Formula & Functional & Remark & Electronic reaction energy [eV] & Reaction free energy with each gas at 1 bar (200 °C) [eV] & Reaction free energy with each gas at 1 bar (300 °C) [eV] & Reaction free energy with each gas at 1 bar (400 °C) [eV] \\
\hline
reaction TiCpCl3(g) + 2 SiHCl3(g) + 2 H2(g) → TiSi(s) + SiCl4(g) + CpH(g) + 5 HCl(g) & r²SCAN+rVV10//rev-vdW-DF2 & this method missed its lab check, putting depositions too far uphill & 5.11 & 3.85 & 3.59 & 3.33 \\